Compound & Symmetry & Case & Method & Transverse speed of sound in a polycrystal [km/s] & Elastic Debye temperature [K] \\
\hline
Mg4ZnS5 & R-3m & - & PBEsol & 4.056 & 520.3 \\
triclinic BaSrY$_{2}$O$_{5}$ & P$\bar{1}$, No. 2 & P$\bar{1}$ configuration, 100% heteroatomic pairs & SevenNet-l3i5+D3(BJ) (machine-learned potential) & 2.900 & 377.0 \\
tetragonal VZnHgGa & I4/mmm, No. 139 & - & PET-OMat-S (machine-learned potential) & 1.948 & 256.7 \\
CoPd2Ni9 & I4/mmm & I4/mmm order with 67% unlike pairs & MACE-MPA-0 (machine-learned potential) & 3.135 & 458.5 \\
tetragonal IrRhZnAl & P4$_{2}$22, No. 93 & - & PET-OMAD-S (machine-learned potential) & 2.868 & 403.1 \\
Ni3Au & P63/mmc & - & r2SCAN & 2.018 & 293.1 \\
tetragonal SrMnAgP & P4/nmm, No. 129 & - & PBEsol & 2.148 & 265.2 \\
trigonal CoNiV$_{2}$Sb$_{4}$ & P$\bar{3}$1m, No. 162 & - & PET-OMat-S (machine-learned potential) & 2.572 & 324.1 \\